- Ta2C (tantalum hemicarbide) (P-3m1), iridium diffusion via vacancies, replacing tantalum, with a tantalum-site vacancy as its partner: PBEsol on r2SCAN geometries (remark: not checked against measurements; activation energies built on it missed their lab check) activation energy for migration within the (001) plane 2.77 eV, upper bound on the barrier to 3D long-range migration, Em 3.53 eV, peak energy of the highest impurity–vacancy exchange step, measured from the most strongly bound impurity–vacancy pair 2.72 eV